PET-OMAD-S (machine-learned potential) run on HfNb₃V₂N₆ (#156) finished: formation energy = -1.36 eV per atom
SG4 run on monoclinic WP₂ finished: formation energy = -0.51 eV per atom
PET-OMAD-S (machine-learned potential) run on K6Au2SeS3 (R3) finished: formation energy = -0.96 eV per atom
HSE06 hybrid DFT run on KInSTe (#9) finished: formation energy = -0.93 eV per atom
RPA@r²SCAN run on ScTiN2 (R-3m) finished: formation energy = -1.91 eV per atom
r2SCAN meta-GGA run on In₂GaN₂As (#156) finished: formation energy = -0.08 eV per atom
DFT-LDA run on CSi₂ (#141) finished: formation energy = 0.17 eV per atom
SevenNet-l3i5 (machine-learned potential) run on Nb₂Al (#194) finished: formation energy = -0.20 eV per atom